Calculations on a Mn3Al4Ge2(001) slab [C2] with DFT (r2SCAN) yield a surface energy of 0.93 J/m².